Calculated properties

| Crystal | Symmetry | System | measured | Method | Remark | Result |
|---|---|---|---|---|---|---|
| ScRhB | P-62m | - | - | DFT-r2SCAN | - | E_f -0.77 eV/atom |
| La3CuS5 | P63cm | - | - | rev-vdW-DF2 | - | net magnetization 0.00 μB/atom |
| TmTe | P-6m2, hexagonal | - | TmTe (Fm-3m): bulk modulus 46 GPa | DFT-r2SCAN | - | bulk modulus K 68 GPa |
| TiBN2 | P21 | - | - | DFT-r2SCAN | - | E_f -1.59 eV/atom |
| AlWNi2 | P-1, triclinic | - | - | DFT-r2SCAN | - | net magnetization 0.00 μB/atom |
| Nb2SnF12 | P-3, trigonal | no spin | - | r2SCAN+rVV10 | - | E_f -3.17 eV/atom |
| Tc2Sr3O7 | I4/mmm, tetragonal | - | - | DFT-HSE06 | - | largest site-resolved magnetic moment 1.58 Bohr magnetons; saturation magnetic polarisation Js 0.00 T |
| Ir7Mn13 | P4/m, tetragonal | - | - | DFT-r2SCAN | - | volumetric mass density 12.33 g cm⁻³; energy relative to the most stable decomposition products -6 meV atom⁻¹; cohesive energy (E_coh) 5.00 eV/atom; Fermi-level density of states 0.46 per eV per atom |
| VTaTi2N6 | Cmcm, orthorhombic | - | - | DFT-r2SCAN | - | net magnetization 0.00 μB/atom |
| TaCo2Ge | P63/mmc, hexagonal | - | - | DFT-r2SCAN | - | net magnetization 0.00 μB/atom |
| CoBaTe3 | Pbcm, orthorhombic | - | - | DFT-r2SCAN | - | E_f -0.75 eV/atom |
| VAlAg4O6 | Pmn21, orthorhombic | - | - | DFT-r2SCAN | - | volumetric mass density 5.83 g cm⁻³; energy relative to the most stable decomposition products 122 meV atom⁻¹ |
| Hf2Ca3Ge | Pm, monoclinic | - | - | DFT-r2SCAN | - | E_f -0.29 eV/atom |
| (110)-oriented TlPm3C surface | Pm-3m, cubic | - | - | r2SCAN+rVV10 | perhaps lowered by a distortion | E_surf 1.19 J m⁻² |
| NaHF2 | R-3m, rhombohedral | - | - | DFT-HSE06 | - | calculated minimum direct energy gap 9.22 eV |
| Bi2Se5 | Pmmn, orthorhombic | - | - | r2SCAN+D4 | - | atomic volume 32.5 Å3/atom |